Simulation summary

Q: What does DFT-r2SCAN give for a Ga atom (bonded to 4 O at 1.83 to 1.85 Å) in amorphous InGaZnO$_{4}$ quenched at 270 K/ps (pristine, quenched model 1) (remark: such values missed their lab check; a learned potential made the glass)?
A: The C_Q(⁷¹Ga) is -15.0 MHz and the EFG asymmetry parameter η is 0.58.